First-principles data

We ran HSE06 hybrid DFT on Y3CuAl3Si2 (P-62m) and found that its calculated bandgap is 0.0 eV.
When a (11-20) slab of Ba2NiZn (R3m) (8.7 Å film) is calculated with r2SCAN+rVV10, the calculated bandgap is 0.0 eV.
We ran r2SCAN+D3(BJ)-ATM+SOC on Mg6In2N (Fm-3m) and found that its calculated bandgap is 0.0 eV.
Experimentally, InAs (F-43m) has a band gap of 0.35 eV (298 K). When indium arsenide (P42/mnm) is calculated with DFT-LDA, the calculated bandgap is 0.0 eV.
We ran EV93 on Hg2Zn3Se3Te2 (R3m) and found that its calculated bandgap is 0.0 eV.
We ran HLE16 on a (010) slab of In2AlNP2 (Imm2) (9.8 Å film) and found that its calculated bandgap is 0.7 eV.
When Ga8S8Te3Se (Pmm2) is calculated with GGA-PBEsol, the calculated bandgap is 1.9 eV.
We ran HSEsol on a (110) slab of RuPdGa2 (P4/mmm) (8.6 Å film) and found that its calculated bandgap is 0.0 eV.
We ran HSE06 hybrid DFT on ErNi3Si2 (P6/mmm) and found that its calculated bandgap is 0.0 eV.
When a (010) slab of MgSn5Te6 (C2/m) (13.2 Å film) is calculated with HISS, the calculated bandgap is 1.0 eV.
When a slab cut parallel to the (010) plane of TiMo3 (about 9 Å thick ({110} on the underlying cubic axes)) is calculated with HSE12s+SOC, the calculated bandgap is 0.0 eV.
We ran HSE06 hybrid DFT on a slab cut parallel to the (100) plane of BaAuNiSn2 (about 9 Å thick (on the ordered crystal's own axes), with In for the outermost Sn) and found that its calculated bandgap is 0.0 eV.